First-principles data

compound & symmetry & case & functional & remark & result \\
\hline
MoNbS$_{2}$Se$_{2}$ & P-6m2 & neutral Vac$_\text{Se}$ defect, 24-atom host supercell, chemical potentials taken from the elemental phases & SevenNet-l3i5 (machine-learned potential) & doubtful: it includes the strain energy of another functional's geometry & formation energy 2.22 eV \\
TiSTe & P3m1 & 2D sheet, 1-layer & PBE+D3(BJ) & doubtful & work function 4.60 eV \\
VTlO$_{3}$(010) & Pbcm & 11.0-Å-thick slab & DFT-PBEsol & - & mean distance to the nearest neighbour 1.876 Å; distance between the film's outermost nuclei 10.29 Å; shortest distance between two atoms 1.607 Å \\
ordered W$_{0.5}$Mo$_{0.5}$S$_{2}$ & Pm & 2D sheet, 1-layer & DFT-PBE & - & electron affinity 4.01 eV \\
ReThB$_{4}$(010) & Cmmm & 9.5-Å-thick slab & r2SCAN+SOC & doubtful: it includes the strain energy of another functional's geometry & surface energy 2.38 J/m² \\
ordered In$_{0.5}$Ga$_{0.25}$Al$_{0.25}$As$_{0.5}$P$_{0.5}$ & No. 1 & lead on the indium site (Pb$_{\mathrm{In}}$) (site 1 of 4), substitution level 1/8 & DFT-PBEsol & - & substitution energy 1.42 eV \\
Al$_{2}$GaN$_{3}$ & Cm & neutral Vac$_\text{Al}$ defect (site 4 of 4), 36-site supercell & DFT-PBEsol & - & net spin moment of the cell 3.001 μB; largest spin moment on one atom 0.434 μB \\
C15 V$_{2}$Ta & Fd-3m & neutral Va$_\text{Ta}$ defect, 24-site supercell & DFT-PBE & - & mean outward shift of the defect site's first shell of neighbours 0.046 Å; largest shift of a host atom 0.078 Å \\
GeS & - & 2D sheet & DFT (LDA) & - & ionization potential 5.47 eV \\
thenardite (Na2SO4) & Fddd & V substituting for S, 16.7% V & DFT (LDA) & - & lattice constant a 5.849 Å; lattice constant b 9.596 Å; lattice constant c 12.14 Å; mean distance from the doped site to its 4 nearest neighbours 1.698 Å; change in volume per atom 2.067 % \\
ordered Sc$_{0.5}$Al$_{0.5}$N(10-10) & R-3m & 4.4-Å-thick slab & DFT-PBE & doubtful: it includes the strain energy of another functional's geometry & surface energy 2.66 J/m² \\
Pb$_{6}$SiO$_{8}$ & P6$_{3}$mc & neutral Si$_\text{Pb}$ defect (site 1 of 2), 30-atom host supercell, chemical potentials taken from the elemental phases & optB88-vdW & - & formation energy -0.86 eV \\
rutile HfO2 & P42/mnm & (001) surface, 8.1 Å film & DFT-PBE & - & surface energy 1.98 J/m² \\
HfZrGeSiO8 & I-4 & - & MACE-MPA-0 (machine-learned potential) & - & volume 10.4 Å³ per atom \\
PdPt$_{3}$Co$_{4}$ & Cmmm & Ni$_\text{Pt}$ defect (next to 8 Co, 2 Pd and 2 Pt), dopant: Ni, 16.7% & DFT (LDA) & - & density of states within about 0.4 eV of the Fermi level 1.269 states/eV per atom; spin polarisation near the Fermi level -57.78 %; net spin moment of the cell 17.26 μB; largest spin moment on one atom 1.748 μB \\
proustite Ag$_{3}$AsS$_{3}$ & - & Sb$_\text{As}$ defect, 1-in-4 replacement & DFT-PBE & doubtful: it includes the strain energy of another functional's geometry & substitution energy -0.24 eV \\